Simulation summary

At the G₀W₀@HSE06 level, calcite-type VBO<sub>3</sub> shows a smallest direct QP gap between same-spin bands from one-shot GW on HSE06 of 3.65 eV, an exchange splitting of the conduction band minimum from G0W0 on top of HSE06 of 1.25 eV, a HSE06+G0W0 band gap of 3.59 eV and a valence band edge spin splitting (HSE06+G0W0) of 2.13 eV.
At the G₀W₀@HSE06 level, ReO3-type FeF<sub>3</sub> (space group Pm-3m, No. 221) shows a smallest direct QP gap between same-spin bands from one-shot GW on HSE06 of 8.33 eV, an exchange splitting of the conduction band minimum from G0W0 on top of HSE06 of 0.00 eV, a HSE06+G0W0 band gap of 8.33 eV and a valence band edge spin splitting (HSE06+G0W0) of 0.00 eV.
At the G₀W₀@HSE06 level, cubic CsMnF<sub>3</sub> shows a smallest direct QP gap between same-spin bands from one-shot GW on HSE06 of 8.33 eV, an exchange splitting of the conduction band minimum from G0W0 on top of HSE06 of 0.00 eV, a HSE06+G0W0 band gap of 8.30 eV and a valence band edge spin splitting (HSE06+G0W0) of 0.00 eV.